First-principles data

With r2SCAN+rVV10, we obtain for Si_1 on Ru(10-10) (remark: this method missed its lab check on barriers; the slab's magnetism may be an artefact) an Ed (hopping, easiest direction) of 0.623 eV and a hopping diffusion barrier along the second easiest direction of 1.323 eV. Calculations on a single Cl adatom on Rh(100) with DFT-PBEsol (remark: the same calculation in r2SCAN+rVV10 missed its lab check on barriers) yield an Ed (hopping, easiest direction) of 0.270 eV.